the reaction C2H2* → 2 CH* on Rh(111) precovered with 15.9 Si per nm², 1.01 nm² cell; r2SCAN+rVV10//rev-vdW-DF2 (remark: the same calculation in rev-vdW-DF2 missed its lab check on clean surfaces' barriers; the slab's lower magnetic state isn't used); energy barrier for the surface reaction from the adsorbed initial state: 0.98 eV; Ea,rev (from separately adsorbed products): 1.62 eV; transition-state energy referenced to the vapor-phase reactant: -1.43 eV
SiClOCH3* → SiOCH3* + Cl* on the Si-terminated TaSi2(10-12) surface; rev-vdW-DF2 (remark: this method missed its lab check); energy barrier for the surface reaction from the adsorbed initial state: 0.39 eV
the reaction Al(CH3)Cl2* → AlCl2* + CH3* on Al-terminated Al3Ti(110); r2SCAN+rVV10//rev-vdW-DF2 (remark: the same calculation in rev-vdW-DF2 missed its lab check; the top lies below the separated reactants or products); energy barrier for the surface reaction from the adsorbed initial state: 0.34 eV; transition-state energy referenced to the vapor-phase reactant: -1.53 eV
cyclo[CH(SiI3)CHCHCHCH](ads) → C5H5(ads) + SiI3(ads) over Co/Si-terminated CoSi (100); optB88-vdW//rev-vdW-DF2 (remark: the same calculation in rev-vdW-DF2 missed its lab check); energy barrier for the surface reaction from the adsorbed initial state: 0.59 eV; transition-state energy referenced to the vapor-phase reactant: -1.71 eV
reaction Ti(C6H6)* → Ti(cyclo[CCHCHCHCHCH])* + H* on Si-terminated C54-TiSi2(111); RPBE//rev-vdW-DF2 (remark: the barrier may be too low, as DFT didn't follow the whole path); energy barrier for the surface reaction from the adsorbed initial state: 2.08 eV
the reaction Mo(N(CH3)2)2* → Mo(CH3NCH2)(N(CH3)2)* + H* on Mo(111); optB88-vdW//rev-vdW-DF2 (remark: the same calculation in rev-vdW-DF2 missed its lab check); energy barrier for the surface reaction from the adsorbed initial state: 0.55 eV
dissociation step *AlH(CH3)2Cl → *AlH(CH3)Cl + *CH3 on the Al-terminated (001) facet of theta-phase CuAl2; r2SCAN+rVV10//rev-vdW-DF2 (remark: the same calculation in rev-vdW-DF2 missed its lab check; an adsorbate has partly split); energy barrier for the surface reaction from the adsorbed initial state: 0.38 eV
reaction Me-amd* → CH3CNCH3* + CH3N* on Si-terminated MnP-type RhSi(011) (axes b < a < c), Me-amd: N,N'-dimethylacetamidinate; optB88-vdW//rev-vdW-DF2 (remark: the same calculation in rev-vdW-DF2 missed its lab check); energy barrier for the surface reaction from the adsorbed initial state: 1.13 eV
IrF5* dissociation to IrF4* + F* on the IrAl(110) surface exposing both Al and Ir; RPBE//rev-vdW-DF2; energy barrier for the surface reaction from the adsorbed initial state: 0.32 eV
elementary step RuO3* → RuO2* + O* on O-covered Ru(0001) with 9.8 preadsorbed O atoms per nm², 1.02 nm² cell; r2SCAN+rVV10//rev-vdW-DF2 (remark: the same calculation in rev-vdW-DF2 missed its lab check on clean surfaces' barriers); energy barrier for the surface reaction from the adsorbed initial state: 0.49 eV; Ea,rev (from separately adsorbed products): 0.68 eV; change in apparent activation energy relative to the clean surface, both measured from the gas phase: 1.76 eV
CH3CH* dissociation to CH2CH* + H* on the NiSi(111) surface exposing both Ni and Si; rev-vdW-DF2 (remark: this method missed its lab check); energy barrier for the surface reaction from the adsorbed initial state: 1.31 eV
SiFN(CH3)2_ads → SiN(CH3)2_ads + F_ads on silicon-terminated tetragonal MoSi2(112); r2SCAN+rVV10//rev-vdW-DF2 (remark: the same calculation in rev-vdW-DF2 missed its lab check; the surface itself rearranges); energy barrier for the surface reaction from the adsorbed initial state: 1.11 eV